Simulation summary

| Compound | Symmetry | Method | Remark | Excess enthalpy over a mechanical mixture of Pm Pt4GeSi3 and Pm Pd4GeSi3 [meV per atom] |
|---|---|---|---|---|
| Pt2Pd2GeSi3 | Pm, #6 | DFT (LDA) | doubtful: it includes the strain energy of another functional's geometry | -9.265 |